Simulation summary

Compound  System  Functional  Remark  Result
the gas-phase dissociative electron attachment e⁻ + CH2ClCH2Cl → CH2ClCHCl⁻ (as loosely held pieces) + H  parent molecule: 1,2-dichloroethane  PBE0-D3(BJ)//ωB97X-D3(BJ)  not checked against measurements  thermodynamic threshold energy at 0 K 1.08 eV
bare (100) face of TiN  reaction MoCl5 → MoCl4* + Cl* at a full inhibitor layer of butylphosphonic acid (bound by BuPO3H2 → PC4H10O3* + ½ H2; 5.6 per nm²), less one molecule per cell,, 1.78 nm² periodic slab, gas held at 10 Pa  transition-state theory on optB88-vdW//r2SCAN+rVV10  not checked against measurements; a product has no bond to the surface, and might desorb; an unconfirmed saddle; each molecule is taken to wait as the bound ion; the adsorbed precursor is ionized, so this holds only at about one per cell; the product can fall back, so it assumes a further step that takes 1 s; with estimated vibrations  log10(r_net / s⁻¹) per site at 250 °C, competing reactions neglected 0.3; log10(r_net / s⁻¹) per site at 400 °C, competing reactions neglected -2.0; log10(r_net / s⁻¹) per site at 550 °C, competing reactions neglected -4.4